At the PBEsol+DMFT level, FeTiN (P4/nmm) shows a largest screened d-shell local moment in the paramagnetic phase of 1.551 Bohr magnetons, a maximum instantaneous local moment of a d shell of 2.208 Bohr magnetons and a quasi-particle mass in units of the bare band mass of 4.063.